Calculated properties

At the DFT (PBEsol) level, HfZr3O8 in Amm2 shows a cell parameter a of 3.580 Å, a lattice parameter b of 7.158 Å and a unit-cell edge length c of 10.34 Å.

At the DFT (PBE) level, the (10-10) face of PtZnSn2 in P-3m1 (3.8 Å film) shows an average nearest-neighbor distance of 2.656 Å, a slab thickness d between the centres of the outermost atoms of 1.999 Å and a shortest interatomic distance d_min of 2.616 Å.

At the DFT (PBE) level, Mn2Fe3Co3 in R-3m (remark: doubtful: it includes the strain energy of another functional's geometry) shows an enthalpy of mixing ΔH_mix from the R-3m end members MnFe3 and MnCo3 of -49.57 meV/atom.

At the DFT-LDA level, a neutral Y-site vacancy in a sheet of YCI (24-atom cell, from the pure elements) shows a defect formation enthalpy ΔH_f of 5.07 eV.

At the DFT (PBE) level, the (001) surface of FeAs4 in C2/c (14.8 Å film) (remark: doubtful: it includes the strain energy of another functional's geometry) shows a surface formation energy of 0.53 J m⁻².

At the DFT (PBE) level, hexagonal gadolinium oxide shows a cell parameter a of 3.743 Å, a unit-cell edge length c of 5.961 Å, a density ρ of 8.321 g cm⁻³, an average nearest-neighbor distance of 2.326 Å and a shortest interatomic distance d_min of 2.252 Å. When Gd2O3 (body-centred cubic, Ia-3) is measured, the density is 7.407 g/cm³ (288 K).

According to DFT (PBEsol), a neutral Ta vacancy in TaW2MoN4 in P3m1 (32-atom cell, from the pure elements) has a defect formation enthalpy ΔH_f of 0.80 eV.

According to r2SCAN meta-GGA, α-cristobalite SiO2 in P43212 has an E_f of -3.01 eV/atom. Experiment gives it a formation enthalpy of -909.5 kJ/mol (α-cristobalite, 298 K).

At the MS2 level, AlV3 in Fm-3m shows a DOS within ~0.4 eV of E_F of 1.025 states/eV per atom.

According to revPBE, a neutral P-site vacancy (site 1 of 4) in ordered AlP0.8As0.2 in R3m (30-atom cell, from the pure elements) (remark: doubtful: it includes the strain energy of another functional's geometry) has a defect formation enthalpy ΔH_f of 3.90 eV.

According to DFT (PBE), a substitutional Sn impurity at the Bi site in Zr2Rh2BiSb in R3m (1 in 4) has a ΔE_sub of -0.01 eV.

At the r2SCAN meta-GGA level, Cd5HgS2Se4 in P3m1 shows a calculated largest gap near E_F of 0.674 eV and a calculated HOMO-LUMO energy gap ΔE_HL of 0.674 eV.

At the DFT (PBEsol) level, the (001) face of MoPt2-type VPt2 in Immm (4.2 Å film) (remark: doubtful: it includes the strain energy of another functional's geometry) shows a surface formation energy of 2.78 J m⁻².

At the DFT (PBEsol) level, Ca substituting for Sr in SrPtGe3 in I4mm (20% Ca) shows a DOS within ~0.4 eV of E_F of 0.317 states/eV per atom.

At the PET-OMat-S (machine-learned potential) level, the (110) face of half-Heusler TiNiSi (3.9 Å film) shows a surface formation energy of 2.14 J m⁻².

According to r2SCAN+rVV10, the (11-20) face of TiWC2 in R-3m (4.5 Å film) has a work function Φ of 4.29 eV.